* antipolar orthorhombic (Pbca) Hf0.5Zr0.5O2 with Gd on 6.25% of the cation sites and compensating vacancies on 1.56% of the O sites, clamped to the polar phase's (001) plane at +1% biaxial strain, in its own lowest orientation, one quasi-random Hf15Zr15Gd2O63 cell: r2SCAN (remark: not checked against measurements) relative energy with respect to the ferroelectric Pca2_1 film -10.8 meV per formula unit
* fluorinated m-HfO$_2$($\bar{1}$11) (18.3 F/nm²) with adsorbed HBr, non-dissociative adsorption, θ = 0.76 nm⁻²: HSE06-D3//r2SCAN+rVV10 (remark: not checked against measurements; the surface is metastable, as it has a lower form) adsorption energy, negative when adsorption is favourable -0.39 eV
* amorphous-phase LaAlO$_3$, reaction La-O + HF → La-F + H-O of one molecule with one La-O bond, for cleavage of one typical La–O bond of length 2.59 Å, La center bound to 7 O, departing O bound to 1 Al and 3 La, angles at O of 92°, 99° and 102° to the bond: r2SCAN+rVV10 (remark: a learned potential made the glass) calculated gamma-point energy gap of the simulation cell before exposure to the molecule 4.15 eV
* orthorhombic tantalum nickel selenide, relaxed using the r2SCAN functional, a the shortest axis and c the longest: LAK (remark: without dispersion, so weakly bound layers or chains may lie too far apart) mean Fermi velocity v$_F$ 2.83 ×10⁵ m/s
* the reaction CH2* → CH* + H* on Mo(111): r2SCAN+rVV10//rev-vdW-DF2 (remark: not checked against measurements) reaction energy at infinite separation of the adsorbed species -0.56 eV
* amorphous-phase AlN, reaction Al-N + H2 → Al-H + H-N of one molecule with one Al-N bond, one typical reaction site, bond length 1.9 Å, first shell of the attacked Al: 4 N, of the leaving N: 4 Al at 112°, 116° and 121° to the bond: r2SCAN+rVV10 (remark: a learned potential made the glass; the attacked bond doesn't fully break) calculated supercell bandgap at the Γ point in the transition state 3.09 eV, calculated HOMO–LUMO gap of the product cell at Γ 3.11 eV
* amorphous In-Ga-Zn oxide (In:Ga:Zn = 2:1:1), H atom (neighbours In at 1.81 Å (which has 5 O), In at 2.11 Å (4 O); nearest O at 2.63 and 2.69 Å) at an O vacancy holding one H (charge 0; as H on metal; the missing O was bonded to 3 In and 1 Ga; nearest metals In at 1.8 Å, In at 2.4 Å, Ga at 2.5 Å, In at 3.5 Å and In at 3.6 Å): HSE06 on r2SCAN geometries (remark: a learned potential made the glass; this form is never the stable one in HSE06) s contribution to the local spin moment in the PAW sphere 0.003 electrons
* β-Si3N4(0001) with 6.0 NH2 and 6.0 NH per nm², surface N atom (bonded to H and Si, and to Si of the adsorbate; 0.1 Å below the adsorbate-free surface's top heavy atom) beside the adsorbed product of the step N-H* + N-SiHCl2* → (N)2SiHCl* + HCl (earlier: SiHCl3 binds at N-H and loses Cl as HCl), coverage 0.67 per nm²: HSE06 ΔSCF on r2SCAN+rVV10 geometries (remark: its lab check passed, but had no case like this; the product may have lower forms) N 1s binding energy (referenced to the vacuum level of the adsorbate-free surface, calibrated to one measured line) 401.30 eV, XPS chemical shift of N 1s from the substrate component 0.86 eV
* sapphire (aluminum oxide), Ti$_\text{i}$: r2SCAN with HSE06 band edges (remark: a lower state may be missing; the guest may have taken a host atom's site; an unsure finite-size correction) ZPL energy for electron capture by the +4 charge state 4.95 eV, relaxation energy for electron capture in charge state +4 1.26 eV, avg. phonon energy (e⁻ capture at q = +4) 91 meV, lower bound to the Huang-Rhys S factor for electron capture at a centre in charge state +4 13.8, classical ΔE$_b$ for nonradiative electron capture at charge +4 2.72 eV, PL band width W(300 K) for electron capture by the +4 state 0.82 eV
* gas-phase reaction RuO4 → RuO3 + O: ωB97M(2)//PBE0-D3(BJ) (remark: not checked against measurements) bond dissociation enthalpy at 298 K 395.6 kJ/mol
* (Sc,Ta)-codoped Hf$_{0.5}$Zr$_{0.5}$O$_2$ in the non-polar Pbcn phase, with Sc on 6.25% and Ta on 6.25% of cation sites, zero external stress, random alloy modelled by one Hf$_{14}$Zr$_{14}$Sc$_2$Ta$_2$O$_{64}$ SQS: r2SCAN+rVV10 average QTAIM atomic charge of Sc 2.15 e, average QTAIM atomic charge of Hf 2.73 e, average QTAIM atomic charge of Zr 2.70 e, average QTAIM atomic charge of Ta 3.05 e, average QTAIM atomic charge of O -1.35 e
* wurtzite gallium(III) nitride (space group P6$_3$mc, hexagonal), Sb$_\text{Ga}$, charge +1, spin 1/2, about C3v symmetry, nucleus: Sb with 4 N at 2.07 to 2.12 Å, part of the defect, 2.12 Å from the atom with the most spin: r2SCAN on HSE06 geometries ¹²¹Sb NQCC -13.3 MHz, integrated spin magnetization in the atom's Voronoi volume 0.192 electrons